Simulation summary

| crystal | symmetry | functional | remark | formation energy referenced to the P21/c phases of MgP4 and MgAs4 [meV/atom] |
|---|---|---|---|---|
| MgAs2P2 | P21/c | r²SCANh | doubtful: it includes the strain energy of another functional's geometry | 35.03 |